First-principles data

r²SCAN+U predicts that triclinic Ag2Br8NpSr (P-1) has a formation energy from the elements of -1.41 eV/atom. r²SCAN shifted to the HSE06 gap gives ZnInAlF6 (Imma) a long-wavelength refractive index of 1.62, an ion-clamped dielectric constant of 2.64, a 589 nm refractive index of 1.66, a long-wavelength refractive-index anisotropy of 0.037, a refractive-index anisotropy at 589 nm of 0.049 and an Abbe value of 26. HSE06 hybrid DFT gives cubic AsCa3Cl3 (Pm-3m) a theoretical Eg^dir of 2.73 eV and a bandgap calculated with spin–orbit coupling (SOC) of 2.66 eV. r2SCAN meta-GGA predicts that tetragonal In5NiPd4 (P4/mmm) has a real part of the dielectric function at 633 nm of -2.0 and an imaginary permittivity ε″ at 633 nm of 8.5.